Calculated properties

When Si diffusion along the Σ7(321)[$\bar{1}$11] STGB in fcc Ir is calculated with r2SCAN meta-GGA (remark: this method missed its lab check), the E$_m$(Si_Ir–V_Ir) along [$\bar{1}$11] is 1.30 eV, the E$_m$(Si_Ir–V_Ir) along [1$\bar{4}$5] is 1.42 eV, the E$_m$ of the Si interstitial/interstitialcy along [$\bar{1}$11] is 2.32 eV and the E$_m$ of the Si interstitial/interstitialcy along [1$\bar{4}$5] is 2.72 eV.